Q: What does RPBE//rev-vdW-DF2 give for CH3CH2OH(ads) → CH2CH2OH(ads) + H(ads) on Ru(0001) with 1.3 nm⁻² of preadsorbed 2,3-dimethylbutadiene (1.59 nm² cell, dmbd: 2,3-dimethylbutadiene) (remark: the clean surface's cell may differ in width)?
A: The transition-state destabilization relative to the clean surface, both energies referenced to the gas (positive = less stable) is 0.23 eV.